Simulation summary

chlorinated monoclinic HfO2(-111), with 2.3 terminal Cl and 6.9 bridging Cl per nm², surface Cl atom (bonded to 2 Hf; 0.5 Å below the surface's top heavy atom; one of 6 alike) by r2SCAN+rVV10 → distance from Cl to its nearest bonded Hf neighbour 2.56 Å, maximum bond distance r_max(Cl–Hf) 2.70 Å
methylated a-SiO2 representing SiOCH, with surface densities of 2.8 nm⁻² for Si-CH3 and 1.4 nm⁻² for OH, (3-aminopropyl)triethoxysilane adsorbed, 1.45 nm² surface unit cell by r2SCAN+rVV10 (remark: not checked against measurements; one patch of a glass that a learned potential made; the slab may have a lower form) → molecular ΔE_ads (negative for binding) -1.44 eV
an isolated pair of neutral Ni and Lu atoms, lowest electronic state found, head-on collision, by centre-of-mass energy by scalar-relativistic MP2 (remark: not checked against measurements; less sure, as one determinant describes the pair poorly; far from CCSD(T), as second order isn't enough) → classical turning point at 30 eV 1.256 Å
Al adatom on free-standing graphene with a divacancy having 4 edge C atoms substituted by N by RPBE on r2SCAN+rVV10 geometries (remark: the same calculation in r2SCAN+rVV10 missed its lab check) → Eb at the lowest-energy site, relative to the free atom (positive = bound) 6.84 eV, energy relative to an adatom on the pristine sheet at its deepest site -6.19 eV
lone vanadium adatom on suspended monolayer 1H-MoS2 with one Mo and three of its coordinating S atoms missing, cut from the upper surface by rev-vdW-DF2 on r2SCAN+rVV10 geometries (remark: the same calculation in r2SCAN+rVV10 missed its lab check; the top is a crossing of two electronic states) → ETS (through-sheet penetration, free atom = 0) -6.55 eV, energy at the through-sheet saddle point with respect to an adatom on the defect-free sheet -3.89 eV
the reaction Al(CH3)3Br* + TaBr4* → Al(CH3)2Br* + Ta(CH3)Br4* on Al-terminated Al3Ta(110) by optB88-vdW//rev-vdW-DF2 (remark: the same calculation in rev-vdW-DF2 missed its lab check; only an estimate, as no saddle converged; further bonds break past the saddle) → energy barrier measured from the isolated adsorbed reactants 1.72 eV
cyclo-C(CH2CH3)CH2CH2CH2CHCH adsorbed on Ru(0001) by rev-vdW-DF2 (remark: this method missed its lab check) → formation energy w.r.t. CH4(g) + H2(g) 4.76 eV
step NiCl2* + Si* → NiCl* + SiCl* on NiSi2(111) with Si termination by optB88-vdW//rev-vdW-DF2 (remark: the same calculation in rev-vdW-DF2 missed its lab check; the path may rise further; the barrier may be too low, as DFT didn't follow the whole path; a lower minimum lies just before the saddle; only an estimate, as no saddle converged) → energy barrier measured from the isolated adsorbed reactants 0.20 eV
4H-SiC, interstitial Ta atom, 4H polytype, charge -1, atom: Si with 4 C at 1.87 to 2.03 Å and 1 Ta at 2.39 Å, 2.4 Å from the defect by HSE06 ΔSCF on r2SCAN geometries (remark: such values missed their lab check; the frozen core may make Si's shifts 10 to 20% too large) → Si 2p core-level shift relative to the same site in the perfect crystal -0.70 eV, Si 2p core-level binding energy shift relative to the average over Si sites in the perfect crystal -0.72 eV
interstitial H in amorphous InGaZnO4, 168-atom sample no. 5, Fermi level at the conduction band minimum, against ½H2 by DFT (r2SCAN) (remark: a learned potential made the glass; not checked against measurements; includes a lasting rearrangement of the glass) → defect formation energy at the lowest-energy site (q = -1, OH beside two trapped electrons) -0.19 eV
gas-phase dissociative electron attachment e⁻ + SnCl3(NMe2) → SnCl2(NMe2)⁻ + Cl by r2SCAN-D4//ωB97X-D3(BJ) (remark: not checked against measurements) → reaction threshold energy from thermochemistry at 0 K 0.20 eV
amorphous phase of Si2N2O, reaction Si-O + HF → Si-F + H-O of one molecule with one Si-O bond, at one 1.64 Å bond picked as typical, with the attacked Si bonded to 1 O and 3 N, and the leaving O to 2 Si at an angle of 114° to the bond, before the molecule comes by r2SCAN+rVV10 (remark: a learned potential made the glass) → Bader charge on the attacked Si atom 3.15 e, AIM charge on the departing oxygen atom -1.63 e
intermetallic Ni2Al3 [P-3m1], substitutional Co impurity at the Al site, Al 1a site by PBEsol + defect scattering theory (remark: not checked against measurements; the functionals differ widely) → Δρ0,avg/c in the dilute limit 20.2 μΩ cm per at.%
dissociation step H2(a) → 2 H(a) over Ir(111) with an acac surface density of 3.1 nm⁻², 1.61 nm² cell, acac: acetylacetonate by r2SCAN+rVV10//rev-vdW-DF2 (remark: the same calculation in rev-vdW-DF2 missed its lab check on clean surfaces' barriers; the layer rearranges into a lower form than its reference; the layer has a lower arrangement that the search missed; the search may have missed a lower arrangement of the layer; no saddle, as the path falls straight to the products; the top lies below the separated reactants or products) → height of the proposed path's energy maximum above the individually adsorbed products 0.57 eV
reaction Mo((CH3)3CN)2(N(CH3)2)2* → Mo((CH3)3CN)2(CH3NCH2)(N(CH3)2)* + H* on Mo/N-terminated β-Mo2N(001) by RPBE//rev-vdW-DF2 (remark: this method puts whole depositions too far uphill; the program warned about an electronic state) → ΔrE for separately adsorbed species 0.10 eV
gaseous W(NMe2), name: (dimethylamido)tungsten by B2GP-PLYP-D3(BJ)//ωB97X-D3(BJ) (remark: not checked against measurements; spin-contaminated) → vertical detachment energy (VDE) of the anion 0.52 eV